HSE06 gives MgSbSe2I(100) (C2/m, monoclinic) (19.8 Å film) a theoretical direct band gap of 1.594 eV.
PBEsol+SOC predicts that L21 UNi2In(110) (4.5 Å film) has a near-Fermi-level density of states (DOS, window half-width ≈ 0.2 eV) of 2.132 states/eV per atom, a highest spin moment of any atom of 1.712 μB and a highest atom-resolved orbital moment m_L in absolute value of 2.505 μB.
r2SCAN gives NbGa11Se18 (P1, triclinic) a highest spin moment of any atom of 1.221 μB.
r2SCAN gives a Cl atom occupying a F lattice site (2-fold site) in PdAgF4 (C2/c, monoclinic) (1 in 16) (remark: doubtful: the average over energy may be far from the value at the Fermi level itself, and can even change the other way) a near-Fermi-level density of states (DOS, window half-width ≈ 0.4 eV) of 0.441 states/eV per atom.
GAM predicts that the (100) surface of Cd2HgTe3 (Pmn21) (4.6 Å film) has an E_vac − E_CBM of 3.50 eV.
HSE06 predicts that Zr substituting for Ta in D022 TaAl3 (I4/mmm) (1 in 9) (remark: doubtful: it includes the strain energy of another functional's geometry) has a ΔE_sub of -0.41 eV.
PBEsol gives Sc2S3 (Fddd) a theoretical band gap of 0.81 eV. Experimentally, it has a band gap of 2.8 eV.
SevenNet-l3i5 (machine-learned potential) predicts that a neutral vacant Ca site (5-fold site) in Ca4Pt3 (R-3m, rhombohedral) (28-atom cell, Pt-rich) has a ΔE_f of 0.45 eV.
r²SCAN+D3(BJ) predicts that an As atom occupying a S lattice site (site 3 of 8) in NbWS4 (R3m, rhombohedral) (1 in 24) has a ΔE_sub of 2.43 eV.
r2SCAN gives a neutral F vacancy (site 2 of 2) in CsRb2BiF6 (R3) (40-atom cell) a total spin magnetic moment of the cell of 0.999 μB and a highest spin moment of any atom of 0.332 μB.
r2SCAN predicts that Zr4TiIn3(100) (I4/mmm, tetragonal) (10.8 Å film) has a theoretical band gap of 0.00 eV.
HSE06 predicts that a neutral I vacancy in CdSbSe2I (C2/m) (30-atom cell) has a theoretical largest spacing between adjacent energy levels near the Fermi level of 1.617 eV and a theoretical energy of the lowest unoccupied state relative to the highest occupied state of 0.000 eV.
r²SCAN+SOC gives a Hg atom occupying an Al lattice site (site 1 of 2) in CuAl3 (I4/mmm, tetragonal) (1 in 24) a near-Fermi-level density of states (DOS, window half-width ≈ 0.4 eV) of 0.349 states/eV per atom.
PBEsol predicts that UV2O6(11-20) (P-31m, trigonal) (9.9 Å film) has a net magnetization of 0.44 Bohr magnetons per atom.
r²SCAN+D3(BJ) gives a neutral Zn antisite on the Si site in Nb4ZnSi (P4/mcc, tetragonal) (24-atom cell, from the pure elements) a ΔE_f of 1.95 eV.
HSEsol predicts that the (110) surface of CrMnIrSi (F-43m) (4.1 Å film) has a net magnetization of 2.21 Bohr magnetons per atom.
r²SCAN+SOC gives a Pb atom occupying a Ca lattice site in CaCuBN (P4/nmm, tetragonal) (1 in 8) a ΔE_sub of 4.81 eV.
HSE06 predicts that a Si atom occupying a Ge lattice site (next to 3 Ir) in Mg4IrRhGe2 (P-6m2, hexagonal) (1 in 8) (remark: doubtful) has a near-Fermi-level density of states (DOS, window half-width ≈ 0.4 eV) of 0.197 states/eV per atom.
HSE06 gives Pd7B3 (P63mc, hexagonal) a near-Fermi-level density of states (DOS, window half-width ≈ 0.4 eV) of 0.260 states/eV per atom.
PBEsol predicts that WIr(110) (P4/mmm, tetragonal) (9.7 Å film) has a surface energy γ of 3.84 J m-2.
EAM (force field) predicts that Ti3PdAl2(100) (Cmmm, orthorhombic) (3.8 Å film) has a surface energy γ of 1.28 J m-2.
HSE06 gives a neutral Ge antisite on the Rh site in BaCaRh2Ge2 (P4mm, tetragonal) (24-atom cell) a near-Fermi-level density of states (DOS, window half-width ≈ 0.4 eV) of 0.454 states/eV per atom.
HISS gives Ag2HgSiSeTe3 (Cm, monoclinic) an electron effective mass of 0.13 mₑ.
r²SCAN+SOC predicts that Hf5W (Cmmm) has a theoretical band gap of 0.00 eV.
MACE-MPA-0 (machine-learned potential) gives a neutral vacant Be site in BeCdSe2 (I-42d, tetragonal) (32-atom cell, from the pure elements) a ΔE_f of 2.12 eV.
evGW0@PBEsol gives Cs6TeSO8F2 (F-43m, cubic) a theoretical band gap of 6.13 eV.
PET-OMat-S (machine-learned potential) predicts that NbW2Mo4 (Fmmm, orthorhombic) has a cell volume per atom of 16.2 Å3/atom.
WC gives a Ru atom occupying a Si lattice site in hexagonal yttrium disilicide (1 in 16) (remark: doubtful: it includes the strain energy of another functional's geometry) a ΔE_sub of -1.80 eV.
HSE06 predicts that RhNi4Al5 (P4/mmm, tetragonal) has a theoretical band gap of 0.00 eV.
r²SCAN+SOC predicts that a Pb atom occupying a Ge lattice site in CaPtGeSi2 (I4mm, tetragonal) (1 in 9) (remark: doubtful: it includes the strain energy of another functional's geometry) has a ΔE_sub of 1.15 eV.
HSE06 predicts that perovskite zinc metagermanate(100) (Pnma, orthorhombic) (10.1 Å film) has a surface energy γ of 1.01 J m-2.
PBEsol gives Nb4W3Mo2(10-10) (P-3m1, trigonal) (3.9 Å film) a work function Φ of 4.21 eV.